| Compound | Symmetry | Case | Functional | Remark | Photon energy at α = 1 × 10⁴ cm⁻¹ [eV] |
|---|---|---|---|---|---|
| K1 N7 P4 | Pnma | gap: HSE06, wavelength: 589, thickness: 500 | r2SCAN with independent particles and HSE06's gap, where absorption reaches 1 per μm | 0.30 eV above the gap | 5.67 |